{"formula": "trirutile ZnSb2O6(100) grown on TiO2(100) [P42/mnm]", "xc": "r2SCAN+rVV10", "ideal work of separation (W_sep) [J/m2]": 2.73, "minimum atom–atom distance between film and substrate [Å]": 1.91, "interface dipole [eV]": 0.617}
{"formula": "CuAu-I-type MnPt(001) grown on B1 MgO(100)", "xc": "r2SCAN+rVV10", "remark": "this method failed a lab check: work of separation", "ideal work of separation (W_sep) [J/m2]": 1.26}
{"formula": "P-3m1 La2O2Se(01-11) on P-3m1 La2O2S(01-11)", "xc": "r2SCAN+rVV10", "ideal work of separation (W_sep) [J/m2]": 1.48, "minimum atom–atom distance between film and substrate [Å]": 2.43, "interface dipole [eV]": 0.286}
{"formula": "orthorhombic MoO3(100) grown on cubic KCl(110)", "xc": "r2SCAN+rVV10", "ideal work of separation (W_sep) [J/m2]": 0.190, "minimum atom–atom distance between film and substrate [Å]": 2.69, "interface dipole [eV]": 0.564}
{"formula": "hexagonal AlN(10-10) grown on zircon-type YVO4(110)", "xc": "r2SCAN+rVV10", "ideal work of separation (W_sep) [J/m2]": 1.83, "minimum atom–atom distance between film and substrate [Å]": 1.76, "interface dipole [eV]": 0.303}
{"formula": "interface of Ga0.5625In0.4375P with ZnTe0.5625S0.4375, strained to GaAs (110)", "xc": "HSE06+SOC", "remark": "this method failed a lab check: barrier for electrons", "electron barrier from Ga0.5625In0.4375P into ZnTe0.5625S0.4375 [eV]": 0.264}
{"formula": "Ru(0001) on TaN(001) (rock salt structure)", "xc": "r2SCAN+rVV10", "contact angle θ [°]": 73.6, "interfacial distance [Å]": 2.18}
{"formula": "NbS", "sg": "P-6m2", "xc": "the RPA on formation and cohesion (on r2SCAN's orbitals)", "RPA energy of formation ΔEf [eV/atom]": -1.05, "RPA cohesive energy [eV/atom]": 5.90}
{"formula": "SiC(111)B [F-43m] grown on orthorhombic AlGaN2(010) [wurtzite (10-10)]", "xc": "r2SCAN+rVV10", "ideal work of separation (W_sep) [J/m2]": 3.23, "minimum atom–atom distance between film and substrate [Å]": 1.62}
{"formula": "t-ZrO2(001) grown on zinc-blende BN(100), fit 2", "xc": "r2SCAN+rVV10", "ideal work of separation (W_sep) [J/m2]": 4.73, "minimum atom–atom distance between film and substrate [Å]": 1.57, "interface dipole [eV]": -3.49}
{"formula": "α-CaF2(110) grown on tetragonal BiOBr(001), fit 2", "xc": "r2SCAN+rVV10", "ideal work of separation (W_sep) [J/m2]": 0.228, "minimum atom–atom distance between film and substrate [Å]": 3.18, "interface dipole [eV]": -0.252}
{"formula": "R-3m BaTiF6(01-12) on R-3m Sr2NI(10-14)", "xc": "r2SCAN+rVV10 with HSE06 band edges", "hole barrier from BaTiF6 into Sr2NI [eV]": -5.67, "electron barrier from Sr2NI into BaTiF6 [eV]": -1.83}
{"formula": "rhombohedral PdCoO2(0001) grown on hexagonal WB2(0001)", "xc": "r2SCAN+rVV10", "ideal work of separation (W_sep) [J/m2]": 6.05, "minimum atom–atom distance between film and substrate [Å]": 2.49, "contact potential difference Φ(PdCoO2) − Φ(WB2) [eV]": -0.556}
{"formula": "B1 MgO(100) grown on cubic Ca3BiN(100)", "xc": "r2SCAN+rVV10", "ideal work of separation (W_sep) [J/m2]": 0.754, "minimum atom–atom distance between film and substrate [Å]": 2.10, "interface dipole [eV]": -0.278}
{"formula": "Fd-3m C(100) on R-3m CdCN2(01-12)", "xc": "r2SCAN+rVV10 with HSE06 band edges", "hole barrier from C into CdCN2 [eV]": -0.264, "electron barrier from CdCN2 into C [eV]": 1.44}
{"formula": "Fm-3m ScN(100) on I-42m Zr3GeO8(001)", "xc": "r2SCAN+rVV10 with HSE06 band edges", "hole barrier from ScN into Zr3GeO8 [eV]": 2.95, "electron barrier from Zr3GeO8 into ScN [eV]": -1.84}
{"formula": "cubic LiCl(100)/cubic AlP(110) heterostructure, fit 2", "xc": "r2SCAN+rVV10 with HSE06 band edges", "hole barrier from LiCl into AlP [eV]": -2.80, "electron barrier from AlP into LiCl [eV]": 2.83}
{"formula": "hexagonal Ti(10-10) deposited on NaCl-type LiI(100)", "xc": "r2SCAN+rVV10 with HSE06 band edges", "remark": "this method failed a lab check: a barrier's change between two metals on one substrate", "n-type Schottky barrier height [eV]": 1.44, "p-type Schottky barrier height [eV]": 3.52}
{"formula": "F-43m AlSb(110) on P-3m1 MgAl2C2(10-11), fit 3", "xc": "r2SCAN+rVV10 with HSE06 band edges", "hole barrier from AlSb into MgAl2C2 [eV]": -0.0117, "electron barrier from MgAl2C2 into AlSb [eV]": -0.984}
{"formula": "GaAs0.3125Sb0.6875/AlAs on In0.235Ga0.765As(110)", "xc": "HSE06+SOC", "electron barrier from GaAs0.3125Sb0.6875 into AlAs [eV]": 0.0877, "hole barrier from GaAs0.3125Sb0.6875 into AlAs [eV]": 1.38, "calculated band gap of GaAs0.3125Sb0.6875 [eV]": 0.456, "calculated band gap of AlAs [eV]": 1.93}
{"formula": "hexagonal LaCu2(10-10) grown on trirutile MgSb2O6(101)", "xc": "r2SCAN+rVV10", "remark": "this method failed a lab check: work of separation", "ideal work of separation (W_sep) [J/m2]": 3.53}
{"formula": "tetragonal GeO2(110) grown on cubic ZnSe(110)", "xc": "r2SCAN+rVV10", "ideal work of separation (W_sep) [J/m2]": 0.283, "minimum atom–atom distance between film and substrate [Å]": 2.19, "interface dipole [eV]": -0.266}
{"formula": "hexagonal Cd(10-11) grown on B3 AlSb(110)", "xc": "r2SCAN+rVV10", "minimum atom–atom distance between film and substrate [Å]": 2.72, "interface dipole [eV]": -0.419}
{"formula": "delafossite PtCoO2(01-12) grown on B3 BeTe(110)", "xc": "r2SCAN+rVV10", "minimum atom–atom distance between film and substrate [Å]": 1.57, "interface dipole [eV]": 0.513}